Calculated properties

crystal & space group & system & theory & remark & result \\
\hline
dissociative electron capture by gaseous AsH$_2$(NCO) to give AsH(NCO)⁻ and atomic hydrogen & - & - & ωB97M-V//ωB97X-D3(BJ) & not checked against measurements & thermodynamic threshold energy at 0 K 1.25 eV \\
Ta(NMe2)5 adsorbed on bare monoclinic HfO2(-111) & - & coverage 0.76 per nm², intact & rev-vdW-DF2//r2SCAN+rVV10 & not checked against measurements; partly dissociated, with a bond stretched by over 18% & E$_{ads}$ (negative for stable adsorption) -1.94 eV \\
anatase (titanium dioxide) & - & hydrogen in an interstitial position, charge +1, Cs symmetry & r²SCAN & - & H-O bond distance at the defect site 0.976 Å; H···O distance from the defect H atom to the nearest acceptor it points toward 2.106 Å; net μ$_{spin}$ 0 μ_B \\
gaseous Hf(OEt)3 & - & name: triethoxohafnium & ωB97X-D3(BJ) & - & zero-point energy 5.729 eV \\
InGaZnO$_4$ with an amorphous structure & - & O atom (bonded to 2 In and 1 Ga; 3.01 Å from the defect) at interstitial H (charge -1; as H on metal; nearest metals In at 1.8 Å, Zn at 2.0 Å, Ga at 2.9 Å, Ga at 3.0 Å and Ga at 3.2 Å) & r²SCAN & such values missed their lab check; a learned potential made the glass; usually not the lowest form at this charge; includes a lasting rearrangement of the glass & C_Q (e²qQ/h) of ¹⁷O 5.57 MHz; η (EFG) 0.45 \\
free pair of neutral barium and platinum atoms & - & lowest electronic state found & scalar-relativistic r2SCAN & - & energy of the next electron configuration found above the lowest at 0.4 Å separation 0.32 eV; energy of the next electron configuration found above the lowest at 0.45 Å separation 0.76 eV; energy of the next electron configuration found above the lowest at 0.5 Å separation 0.01 eV; energy of the next electron configuration found above the lowest at 0.7 Å separation 0.30 eV; energy of the next electron configuration found above the lowest at 0.8 Å separation 0.28 eV; energy of the next electron configuration found above the lowest at 0.9 Å separation 0.76 eV \\
gas-phase dissociative electron attachment e⁻ + ZrCl(OMe)3 → ZrCl(OMe)2⁻ + OCH3 & - & - & B2GP-PLYP-D3(BJ)//ωB97X-D3(BJ) & not checked against measurements & thermodynamic threshold energy at 0 K 4.39 eV \\
non-polar orthorhombic (Pbcn) Hf0.5Zr0.5O2 with Ti on 6.25% of the cation sites & - & clamped to the polar phase's (001) plane at 0% biaxial strain, in its own lowest orientation, one quasi-random Hf15Zr15Ti2O64 cell & PBEsol & not checked against measurements & shortest pseudocubic lattice parameter 5.014 Å; median of the three pseudocubic lattice parameters 5.234 Å; largest pseudocubic lattice parameter 5.589 Å \\
amorphous In-Zn-O with In:Zn = 1:1 & - & In atom (bonded to 5 O at 2.06 to 2.16 Å), defect-free, quenched sample 2 & LAK on r2SCAN geometries & such values missed their lab check, which had only other elements; a learned potential made the glass & ¹¹⁵In C_Q 82 MHz \\
Σ65 (11 3 0)[001] symmetric tilt grain boundary in bcc Ta & - & - & RPBE & the same calculation in r2SCAN missed its lab check & grain boundary energy 1.404 J/m² \\
interstitial N at the coincidence interface of Si-terminated NiSi2(111) with Ti-terminated TiN(111) & - & one solute atom per 0.88 nm², matched at 7:12 surface cells, rotated by 10.9°, TiN strained by -2.8% and -2.8% & RPBE & the same calculation in r2SCAN missed its lab check; an idealized interface, with no sites tried inside the TiN; the conductor would break within itself first & solute-induced change in the work of separation per solute atom in the Rice-Wang model, solute on the TiN side after fracture (negative = embrittling) -1.84 eV \\
amorphous In-Ga-Zn-O (In:Ga:Zn = 5:1:6) & - & O atom (of a hydroxyl; neighbours In at 2.14 Å (which has 5 O), In at 2.20 Å (6 O), Zn at 2.47 Å (5 O); H at 0.994 Å; 0.99 Å from the defect) at interstitial H (charge +1; as a hydroxyl; nearest metals In at 2.5 Å, In at 2.7 Å, In at 2.7 Å, Zn at 2.8 Å and Zn at 3.0 Å), 1 eV broadening, energy scale calibrated to ZnO's measured peak & r2SCAN with a full core hole & not checked against measurements; a learned potential made the glass & cross section at the 1st of 3 maxima in the O K-edge NEXAFS spectrum 0.89 Mb; O K-edge XANES peak height (absolute cross section, 2nd of 3 peaks) 1.08 Mb; O K-edge XANES intensity at the top of peak 3 of 3 (as a cross section) 1.27 Mb \\
addition CrO$_2$Cl$_2$(g) + H$_2$(g) → Cr(OH)$_2$Cl$_2$(g) & - & - & CCSD(T)//ωB97X-D3(BJ) & not checked against measurements & 298 K reaction enthalpy -180.8 kJ/mol \\
cubic indium(III) oxide & - & sodium in an interstitial position, in the lowest form on its migration path & r²SCAN & a rival form or path lies close; not checked against measurements & algebraically smallest eigenvalue of P$_{ij}$, the elastic dipole tensor, in the +1 charge state with E$_F$ at the valence-band edge (positive if the crystal expands) 8.4 eV; second-largest principal value of the elastic dipole tensor P$_{ij}$ at q = +1 with the Fermi level at the valence band edge (positive sign for expansion) 8.4 eV; highest elastic dipole principal value for the defect with charge +1, Fermi level at the top of the valence band (expansion positive) 8.7 eV \\
an O vacancy near the interface of SiO2 on Si(001) (model 2) & - & 5.0 Å into the amorphous SiO2 from interface 1, total charge 0, reaction: Si-Si + H2O → Si-OH + H-Si & RPBE + transition-state theory with a kT/h prefactor & one path at one site in one model; may include a change elsewhere in the stack; not checked against measurements & log10(k$_f$/s⁻¹) with zero-point energy correction at 125 °C -4.9; log10(k$_f$/s⁻¹) with zero-point energy correction at 400 °C 2.6; log10 of the ZPE-corrected reverse rate constant in s⁻¹ at 125 °C -19.7; log10 of the ZPE-corrected reverse rate constant in s⁻¹ at 400 °C -6.1 \\
clean copper (111) surface & - & inhibitor layer of hexafluoroacetylacetone (enol) (bound by Hhfac → C5HO2F6* + ½ H2), 1.48 nm² cell, 0.7 molecules per nm² & r2SCAN+rVV10 & - & fractional surface coverage by the molecules' van der Waals spheres 0.26; largest opening diameter 9.5 Å; mean height of the topmost atoms of the molecules above the surface 5.0 Å \\
amorphous Si3N4 with 4.3 NH2 and 4.3 NH per nm² & - & tetrakis(dimethylamido)titanium adsorbed on a full inhibitor layer of acetylacetone (enol) (bound by Hacac + NH2* → C5H7O2* + NH3; 3.4 per nm²), less one molecule per cell,, 1.16 nm² cell & HSE06-D3(BJ)//r2SCAN+rVV10 & not checked against measurements; one patch of a glass that a learned potential made; the slab has a lower form & ΔE$_{ads}$ for the molecularly adsorbed state (negative = stable) -0.49 eV \\
CHCHCH adsorbed on Al/Rh-terminated RhAl(110) & - & - & optB88-vdW//rev-vdW-DF2 & the same calculation in rev-vdW-DF2 missed its lab check & formation energy relative to CH$_4$(g) and H$_2$(g) 3.79 eV \\
IrAl & Pm$\bar{3}$m & sulfur in an interstitial position, most stable site, S next to 2 Al and 3 Ir, S taken from H2S with release of H2 & r2SCAN+rVV10 on rescaled r2SCAN geometries & not checked against measurements; the real crystal is probably full of vacancies, unlike this ideal one; the small cell strains the interstitial, raising its energy & solution energy without ZPE correction 6.99 eV; heat of solution with the ZPE correction calculated in r2SCAN 6.93 eV \\
Co atom inserted into amorphous HfSiO$_4$ & - & charge 0, mean over cells & r²SCAN & a learned potential made the glass; charge or spin leaves the guest in some cells; an electronic state is unsure & Bader charge of Co at the transition state of migration 0.79 e; net spin moment at the transition state of migration 1 μ_B; distance between Co and the closest neighboring atom in the activated state of migration 1.97 Å; glass strain energy at the top of the migration barrier 1.65 eV \\
Mg$_3$Hg & R32 & r2SCAN structure & LAK + Boltzmann transport with a constant relaxation time & the same calculation in r2SCAN missed its lab check on Hall coefficients for a constant mean free path; the mean Hall coefficient's sign depends on the scattering that is assumed & weak-field ordinary Hall coefficient at 295 K with the magnetic field along the a axis -0.453 ×10⁻¹⁰ m³/C; ordinary part of the weak-field Hall coefficient at 295 K for H//c (R$_H$ < 0 if electron-like) 2.23 ×10⁻¹⁰ m³/C; orientation-averaged normal Hall coefficient at 295 K (low field, negative for n-type conduction) 0.440 ×10⁻¹⁰ m³/C \\
one Au atom on free-standing pristine monolayer 1H-WSe$_2$, at 4% biaxial tension & - & where it lands, in a periodic sheet of 81 atoms & r2SCAN+rVV10 & - & HOMO level, with the atom-side vacuum level as zero -5.04 eV; lowest unoccupied eigenvalue aligned to the electrostatic vacuum potential on the atom's side -4.51 eV \\
Cl-covered TiN(100) at a coverage of 16.8 Cl atoms/nm², starting from the clean surface & - & removal of one surface atom as TiCl3(g), 0.71 nm² cell & r2SCAN+rVV10 & not checked against measurements; a rebuilt layer, which a real surface needn't reach; an upper bound; the slab may be too thin & lowest-energy removal cost among the sites examined, any ligands taken off the surface 1.86 eV \\
MgF$_2$(s) & P42/mnm & etch reaction MgF2(s) + TMEDA(g) → MgF2(TMEDA)(g) (TMEDA = tetramethylethylenediamine) & rev-vdW-DF2//r2SCAN+rVV10 & only r2SCAN+rVV10 has a lab check's verdict & ΔE$_{overall}$ per atom removed 1.76 eV \\